PBEsol ΔSCF on r2SCAN+rVV10 geometries predicts that a C atom (bonded to 3 H and N; one of 10 alike) of intact adsorbed Ta(NMe2)5 on dehydrated a-SiO2 (strained, exposed Si sites, 1.4 free OH nm⁻²) (at a coverage of 0.69/nm²) (remark: not checked against measurements; one small patch, and a learned potential made the glass; the surface is metastable, as it has a lower form; at best metastable, as a reacted form is lower) has a ΔBE(C 1s) referenced to C with 3 H neighbors and one N neighbor in gaseous Ta(NMe2)5 of 0.99 eV.

r2SCAN ΔSCF on r2SCAN+rVV10 geometries gives a C atom (in C3H7O; bonded to 3 H and C; one of 2 alike) of the adsorbed product of the step Ti(OiPr)4 → Ti(OiPr)3* + OiPr* on bare monoclinic HfO2(-111) (coverage 0.76 per nm²) (remark: not checked against measurements; the product may have lower forms) a core-level C 1s binding-energy shift (relative to C bonded to 3 H and C in gaseous Ti(OiPr)4) of -0.59 eV, an initial-state part of the C 1s shift (relative to C bonded to 3 H and C in gaseous Ti(OiPr)4) of 0.37 eV and a final-state (screening) part of the C 1s shift (relative to C bonded to 3 H and C in gaseous Ti(OiPr)4) of -0.96 eV.

HSE06 ΔSCF on r2SCAN+rVV10 geometries gives a C atom (in C2H5S; bonded to 3 H and C) of reacted EtSH (split into C2H5S (on Al) and H (on O)) on clean surface of Al2O3 in the amorphous phase (at a coverage of 0.90/nm²) (remark: not checked against measurements; one small patch, and a learned potential made the glass; other products may be lower) a C 1s ΔBE vs. C bonded to 3 H and C in EtSH gas of -1.13 eV.